Computed values

At the r²SCAN+rVV10 level, monoclinic PbCl₄ [C2/c, no. 15] shows a modulus of rigidity of 6 GPa and an E-modulus of 14 GPa.

At the r²SCAN level, triclinic LiNb₆O₁₂ [P1̄, no. 2] shows a bulk modulus of 216 GPa.

At the r²SCAN+rVV10 level, the (100) surface of cubic Ti₅Ru₈Sn₃ [Pm3̄m, no. 221] shows an E_vac − EF of 4.03 eV.

According to HSEsol, monoclinic Mg₂₅Al₂O₂₈ [C2/m, no. 12] has a formation energy from the elements of -2.88 eV atom⁻¹.

At the r²SCAN+rVV10 level, monoclinic NiTe₃ [C2/m, no. 12] shows a cell volume per atom of 24.8 Å³/atom.

At the DD-r²SCANH with spin-orbit coupling level, triclinic Na₈GaAl₄HSi₆BO₂₆F [P1, no. 1] shows an excess of the smallest direct bandgap over the fundamental bandgap at the DD-r2SCANH level of 0.00 eV.

According to r²SCANh, rhombohedral Hf₁₂PN₁₅ [R3, no. 146] has a computed band gap with SOC of 1.68 eV, a theoretical density of 12.50 g/cc and a signed distance to the hull of all other phases (positive above) of 190 meV atom⁻¹.

According to r²SCAN+rVV10, hexagonal La₂O₂S has a hydrogenic donor ionization energy ED of 83.61 meV, an orbit radius of a donor electron in the hydrogenic model of 5.7 angstrom and a static permittivity εs in the screened Coulomb potential of a point charge of 15.5.

According to r²SCAN+rVV10, orthorhombic TlBO₃ [Pnma, no. 62] has a magnetization M of 0.00 μ_B/atom.

According to r²SCAN+D4, Ta4AsSe8 [R3m] (no spin) has a formation energy from the elements of -0.72 eV atom⁻¹.

According to r²SCAN+rVV10, tetragonal BaIr₂Al₂ [P4/nmm, no. 129] has a formation energy from the elements of -0.73 eV atom⁻¹.

According to r²SCAN+rVV10, orthorhombic FeTaW₆Se₁₆ [Amm2, no. 38] has a theoretical density of 8.65 g/cc, a signed distance to the hull of all other phases (positive above) of 41 meV atom⁻¹, an E_coh of 5.03 eV atom⁻¹ and a Fermi-level density of states of 0.05 per eV per atom.